Computed values

Q: What does PBEsol on HSE06 geometries give for Ge on Si's site next to Hf on Si's site in beta-Si3N4 (P63/m) (charge -1, spin 1/2, about C1 symmetry, nucleus: N with 3 Si at 1.72 to 1.76 Å, 3.18 Å from the atom with the most spin) (remark: this charge is never the stable one)?
A: The ¹⁴N isotropic hyperfine coupling constant is 32.2 MHz, the ¹⁴N anisotropic hyperfine constant b (A∥ = a + 2b) is 1.74 MHz, the quadrupolar coupling constant CQ for nitrogen-14 is -1.94 MHz and the Voronoi atomic spin population ρ is 0.062 electrons.

Task: estimate the DD-PBE0 on HSE06 geometries result for Ta incorporated on the Ga sublattice (Ta_Ga) in monoclinic Ga2O3 (+1 charge state, spin-1/2, at the Ga site with 6 O neighbors at an average distance of 2.00 Å, near-Cs symmetry) (remark: sensitive to the k-mesh).
Answer: spin population summed over all Ga atoms 0.05 electrons, spin population summed over all O atoms 0.22 electrons and spin population summed over all Ta atoms 0.73 electrons

Q: What does RPBE-D3//r2SCAN+rVV10 give for Ru(EtCp)2 adsorbed on hydroxylated wurtzite ZnO(0001), with 5.6 bridging OH per nm² (molecularly adsorbed at 0.92 per nm²) (remark: not checked against measurements; the slab has an unscreened polarization field)?
A: The adsorption energy E_ads (negative = exothermic) is -1.22 eV.

Q: What does PBE0-D3(BJ)/SMD//B3LYP-D4 give for B-O bond cleavage in B(OH)2-OSi(OH)3 (a borosilicate glass cluster model) by H3PO4 with H3O⁺ in aqueous solution (reactants plus 3 explicit H2O, preformed etchant complex conc. 1 M, associative mechanism) (remark: this method missed its lab check)?
A: The ΔG‡ at 25 °C (maximum rise in G from the reactants or any prior minimum) is 58.5 kJ mol⁻¹ and the log10 of the per-bond transition state theory rate in s⁻¹ at 25 °C with 1 M preformed etchant complex is 2.5.

Q: What does RPBE on r2SCAN geometries give for Zr diffusing by the vacancy mechanism in SiTi (Pnma) (on the Ti site, paired with a V_Ti, axes b < c < a) (remark: not checked against measurements; activation energies built on it missed their lab check)?
A: The diffusion barrier along [010] is 3.24 eV, the upper-bound activation energy for migration in three dimensions is 3.75 eV and the highest saddle-point energy for solute jumps, relative to the most stable solute–vacancy pair is 3.04 eV.

Q: What does PBEsol on HSE06 geometries give for Os incorporated on the Ge sublattice (Os_Ge) in rutile GeO2 (charge 0, spin 1, about D2h symmetry, nucleus: O with 2 Ge at 1.88 Å and 1 Os at 1.95 Å, 1.95 Å from the atom with the most spin, mean of 2 alike)?
A: The ¹⁷O A_iso is 1.91 MHz, the A_dip(¹⁷O) (A∥ = A_iso + 2A_dip) is -5.49 MHz, the e²qQ/h for ¹⁷O is 6.89 MHz and the Voronoi atomic spin population ρ is 0.109 electrons.

Task: estimate the ωB97M-V/SMD//B3LYP-D4 result for Sn silicate Sn-O scission by H2O2(aq) (cluster model SnF3-OSi(OH)3, no O-O scission) (pathway with the entering group first bound to the metal, at 1 M etchant with 3 more explicit waters) (remark: this method missed its lab check; the change with temperature is unreliable; the metal has fewer neighbors than in many solids, so may react far more easily than its film; the metal may hold too few waters; ωB97M-V's barriers on metals are below measured ones; forms with a further bridge, which can be much lower, were left out).
Answer: ΔG‡ at 80 °C (maximum rise in G from the reactants or any prior minimum) 60.1 kJ mol⁻¹ and per-bond log10 TST rate (rate in s⁻¹) for 1 M etchant at T = 80 °C 4.0

Task: estimate the PBEsol on r2SCAN+rVV10 geometries result for a β-Ga2O3(100) slab in vacuum (6 cation layers, bulk space group C2/m) (Miller indices w.r.t. a = 12.2, b = 3.0, c = 5.8 Å, 2 by 1 supercell, clean, 1 V_O and 2 Mg_Ga per 35 Å², subsurface dopants (cation layer 2)) (remark: not checked against measurements).
Answer: solution energy (taking up rock-salt MgO and giving off β-Ga2O3) 0.784 eV per Mg and change in vacuum-level offset upon doping (face nearer the dopants minus far face) -0.42 eV

Q: What does r2SCAN+rVV10//rev-vdW-DF2 give for the reaction CH2C* → CHC* + H* on Al-terminated Al3Ti(110) precovered with 10.7 C per nm² (1.4 nm² cell) (remark: the same calculation in rev-vdW-DF2 missed its lab check on clean surfaces' barriers; the surface itself rearranges; the layer rearranges into a lower form than its reference; the layer has a lower arrangement that the search missed; counts from the reactant's rearranged layer; may include a further rebuilding of the surface)?
A: The activation barrier relative to the adsorbed reactant is 0.68 eV.

Task: estimate the HSE06 on r2SCAN geometries result for a Zn atom (bonded to 5 O at 1.97 to 2.33 Å) in amorphous oxide of Ga and Zn in the atomic ratio 1:5 (quenched sample no. 6, free of defects) (remark: such values missed their lab check; a learned potential made the glass).
Answer: C_Q(⁶⁷Zn) 25.0 MHz

Q: What does DFT-PBEsol give for the band of the Hf-Cl stretch of Cl bonded to Hf (mixed with the antisymmetric Hf-O stretch of OH bonded to two Hf; one mode per cell) at the reacting site after the step O-H* + HfCl4 → O-HfCl3* + HCl on HfO2 (amorphous, surface OH: 6.7 nm⁻²) (A_cell = 1.2 nm²) (remark: not checked against measurements; one small patch, and a learned potential made the glass; the product may have lower forms; less sure, as it couples to atoms that were held)?
A: The infrared intensity per cell for polarization perpendicular to the surface is 0.8 km/mol.

Q: What does r2SCAN on HSE06 geometries give for the vacancy-Ti pair (V_O–Ti_Hf) in zircon-type HfO4Si (charge -1, spin 1/2, about Cs symmetry, nucleus: Hf with 7 O at 2.09 to 2.27 Å, 3.63 Å from the atom with the most spin)?
A: The Voronoi atomic spin population ρ is -0.001 electrons.